{"compound": "BaPtSn", "space_group": "P213", "method": "SG4", "density of states within about 0.4 eV of the Fermi level [states/eV per atom]": 0.328}
{"compound": "Cs3Ag2I", "space_group": "P4/mmm", "method": "MACE-MPA-0+D3(BJ) (machine-learned potential)", "volume [Å³ per atom]": 43.7}